DFT results

Crystal  Symmetry  Case  Functional  κ_L along the highest-κ direction at 300 K (r2SCAN, BTE) [W/(m K)]  Average lattice thermal conductivity κ_L at 300 K without isotope scattering (Boltzmann transport equation, r2SCAN) [W/(m K)]  Fractional four-phonon contribution to the inverse lifetime of heat-carrying phonons at 300 K from Boltzmann transport theory at the r2SCAN level [%]  Mean free path above which phonons carry half of the heat at 300 K (Boltzmann transport, r²SCAN) [nm]  Lattice thermal conductivity κ_a at 300 K from r2SCAN BTE calculations [W/(m K)]  r2SCAN lattice thermal conductivity κ_L in the b direction at 300 K from the phonon Boltzmann equation [W/(m K)]
tetragonal ordered Ga0.2Al0.8As  #82  temperature: 300  DFT (r2SCAN)  46.82  46.55  9.8  408.7  46.82  46.82